Computed values

crystal, symmetry, case, theory, result
Ir3Co5, Fmm2, "ε_biax = -3.6% in the (100) plane, all other strains zero", PBEsol, "near-Fermi-level density of states (DOS, window half-width ≈ 0.2 eV) 1.127 states/eV per atom; spin polarization near E_F -0.24 %; maximum local spin moment 1.361 μB; ⟨σ_∥⟩ (tension positive) -28.82 GPa"
Ti3Ta3Al2C4, P3m1, +0.5% equibiaxial strain in (10-10), LDA, "near-Fermi-level density of states (DOS, window half-width ≈ 0.4 eV) 0.324 states/eV per atom"